| compound | space group | theory | CBM effective mass [m0] |
|---|---|---|---|
| Ga4O8RaSr | Imm2 | r²SCAN | 0.35 |
| Cl6RbRu | Cccm | r²SCAN+rVV10 | 4.60 |
| beta-potassium carbonate | C2/c | r²SCAN | 0.60 |
| F6H8N2Sn | P-3m1 | r²SCAN+rVV10 | 0.64 |
| CsCuO2Rb2 | I4/mmm | r²SCAN+rVV10 | 0.50 |
| FeSc2SnO6 | P1 | r²SCAN+U | 0.55 |
| IO4PSr2 | P2_1/c | r²SCAN | 0.42 |
| Ga2Se5 | C2/m | r²SCAN+rVV10 | 0.25 |
| Cl7K2Mg2Rb | I4/mmm | r²SCAN+rVV10 | 0.45 |
| La2SeS2 | P-3m1 | r²SCAN+rVV10 | 0.78 |
| MnPd2O6 | P-31m | r²SCAN+rVV10 | 0.80 |
| CeO12Rb2Te3 | R-3m | r²SCAN | 1.60 |